Computed values

ordered W0.5Mo0.5SSe in P3m1, no. 156, Sb_Se (next to 3 Mo), 1 in 8 by rev-vdW-DF2 (remark: doubtful: the moment doesn't fit the electron count, so bands are partly filled on this k-mesh) → M_tot per cell 0.764 Bohr magnetons, largest local magnetic moment (spin contribution) 0.092 Bohr magnetons
Ga2Al5N7 in Imm2, no. 44, O_N (site 2 of 4), 7.14% O by optB86b-vdW (remark: doubtful: the moment doesn't fit the electron count, so bands are partly filled on this k-mesh) → M_tot per cell 0.720 Bohr magnetons, largest local magnetic moment (spin contribution) 0.024 Bohr magnetons